Calculated properties

HfC in Fm-3m, on the lattice of HfN
functional: DFT-PBEsol
density of states within about 0.2 eV of the Fermi level: 0.140 states/eV per atom

TaW6Mo in P2/m, no. 10, -1% equibiaxial strain in (001)
functional: WC
density of states within about 0.2 eV of the Fermi level: 0.423 states/eV per atom

zeta′-Au5Sn
functional: DFT-PBE
density of states within about 0.2 eV of the Fermi level: 0.284 states/eV per atom

ZrNbCN in P4/mmm, +0.5% biaxial strain in the (001) plane
functional: DFT-PBE
density of states within about 0.2 eV of the Fermi level: 0.377 states/eV per atom
mean Fermi velocity: 7.604 10⁵ m/s
energy relative to the unstrained cell: 1.053 meV/atom
mean in-plane stress, positive in tension: 3.091 GPa

Cs2HgBiCl6 in P4/mmm, no. 123
functional: DFT-r2SCAN
density of states within about 0.2 eV of the Fermi level: 0.196 states/eV per atom

AgCoO2 in P4/mmm
functional: LAK
remark: not the ground state
density of states within about 0.2 eV of the Fermi level: 0.402 states/eV per atom
mean Fermi velocity: 4.660 10⁵ m/s
spin polarisation near the Fermi level: -30.75 %
largest spin moment on one atom: 2.707 μB

Pd6Ge2Si in P-6, no. 174, +1.5% (0001) biaxial strain, out-of-plane dimension fixed
functional: revPBE
density of states within about 0.2 eV of the Fermi level: 0.226 states/eV per atom

Si5C4Ge in Cm, +1% uniaxial strain along [100]
functional: DFT-PBEsol
density of states within about 0.2 eV of the Fermi level: 0.110 states/eV per atom
energy relative to the unstrained cell: 1.104 meV/atom
uniaxial stress, positive in tension: 3.336 GPa

WTa3N4 in P2/m, no. 10, in the WMo3N4 lattice
functional: DFT-PBE
density of states within about 0.2 eV of the Fermi level: 0.334 states/eV per atom

rock salt TaC in Fm-3m, no. 225
functional: DFT-PBEsol
density of states within about 0.2 eV of the Fermi level: 0.311 states/eV per atom
mean Fermi velocity: 9.661 10⁵ m/s

B2 NiGa, in the NiAl lattice
functional: DFT-r2SCAN
density of states within about 0.2 eV of the Fermi level: 0.403 states/eV per atom
mean Fermi velocity: 7.749 10⁵ m/s
shear modulus (Hill average): 53.63 GPa
Young's modulus (Hill average): 147.1 GPa
elastic constant C12: 176.7 GPa
largest spin moment on one atom: 0.000 μB

TaSi3C2Ge2 in Pm, no. 6, under 20 GPa pressure
functional: DFT-PBEsol
density of states within about 0.2 eV of the Fermi level: 0.226 states/eV per atom

HfTiN in Cmmm, -1.2% uniaxial strain along [010]
functional: r2SCAN+SOC
density of states within about 0.2 eV of the Fermi level: 0.406 states/eV per atom

SbVSe4 in P-6m2, no. 187
functional: DFT (LDA)
density of states within about 0.2 eV of the Fermi level: 0.461 states/eV per atom
spin polarisation near the Fermi level: -26.91 %
largest spin moment on one atom: 1.115 μB

FeCoB in Ima2, +0.75% biaxial strain in the (001) plane
functional: DFT (LDA)
remark: doubtful
density of states within about 0.2 eV of the Fermi level: 0.802 states/eV per atom

MoSi in P213
functional: DFT-PBEsol
density of states within about 0.2 eV of the Fermi level: 0.668 states/eV per atom